Computed values

| Compound | Case | Theory | Remark | Frequency of resonant phonon scattering [THz] |
|---|---|---|---|---|
| zinc-blende SiC | Y substitutional on Si (Y_Si), charge -1 | r²SCAN + T-matrix | not checked against measurements; the defect's scattering is probably a little low; a weak resonance can come from the cell's size | 4.2 |